Crystal; Symmetry; System; Method; Seebeck coefficient S at T = 600 K and doping concentration 1e+18 cm⁻³ [μV K⁻¹]; Seebeck coefficient S at T = 600 K and doping concentration 1e+19 cm⁻³ [μV K⁻¹]; Seebeck coefficient S at T = 600 K and doping concentration 1e+20 cm⁻³ [μV K⁻¹]; Seebeck coefficient S at T = 600 K and doping concentration 1e+21 cm⁻³ [μV K⁻¹]
Ag2GaBS4; #82; p-type transport; r²SCAN+SOC; 736; 538; 343; 169